Simulation summary

Q: What does PET-OMAD-S (machine-learned potential) give for L12 Co$_{3}$Ta (-1.5% uniaxial deformation along [111])?
A: The energy relative to the unstrained cell is 3.693 meV/atom and the uniaxial stress, positive in tension is -6.740 GPa.

Task: estimate the r²SCAN result for Au$_{2}$GaSc$_{3}$ (P4/mmm, tetragonal).
Answer: density of states within about 0.2 eV of the Fermi level 0.557 states/eV per atom, shear modulus (Hill average) 41.56 GPa, Young's modulus (Hill average) 110.0 GPa, elastic constant C11 138.3 GPa, elastic constant C12 84.75 GPa and elastic constant C13 87.64 GPa

Q: What does HSE06+D3 give for C$_{4}$H$_{9}$NS$_{3}$ (P2$_{1}$2$_{1}$2$_{1}$, orthorhombic)?
A: The density is 1.348 g/cm³, the mean distance to the nearest neighbour is 1.200 Å, the lattice constant a is 6.093 Å, the lattice constant b is 8.097 Å, the lattice constant c is 16.71 Å and the mean distance from the S site to its first shell of neighbours is 1.555 Å.

Task: estimate the r²SCAN result for Ag$_{2}$GaLa$_{4}$Zn (R3m, rhombohedral) (R3m ordering, 75% unlike pairs).
Answer: density of states within about 0.4 eV of the Fermi level 0.951 states/eV per atom and energy relative to the R-3m order with 100% unlike pairs -3.463 meV/atom

Q: What does MACE-MPA-0 (machine-learned potential) give for Pd$_{5}$Re$_{3}$ (Cmmm, orthorhombic)?
A: The volume is 15 Å³ per atom.

Q: What does r²SCAN give for CdK$_{2}$Pb (Cmcm, orthorhombic)?
A: The bulk modulus is 14 GPa.

Task: estimate the OFR2 result for F$_{6}$LiNaSn (P312, trigonal).
Answer: volume 12 Å³ per atom

Q: What does PET-OMAD-S (machine-learned potential) give for As$_{3}$Be$_{4}$K (P4/mmm, tetragonal) (remark: without LO-TO splitting)?
A: The highest zone-center phonon is 546 cm⁻¹.

Q: What does r²SCAN give for GaHfNi (P$\bar{6}$2m, hexagonal) ((0001)-plane biaxial strain: -1.5%)?
A: The density of states within about 0.2 eV of the Fermi level is 0.367 states/eV per atom, the energy relative to the unstrained cell is 4.874 meV/atom and the mean in-plane stress, positive in tension is -2.366 GPa.

Q: What does optB86b-vdW give for CoCsCuS$_{2}$ (I$\bar{4}$m2, tetragonal) (+1.5% uniaxial deformation along [001])?
A: The magnetic moment is 0.5 μB per atom.

Q: What does LDA give for ZrSnSSe3 (Cm) (-0.8% biaxial strain in the (100) plane)?
A: The density of states within about 0.2 eV of the Fermi level is 0.236 states/eV per atom.

Q: What does PBEsol give for Ba2AlO4 (I4/mmm)?
A: The bulk modulus is 100 GPa.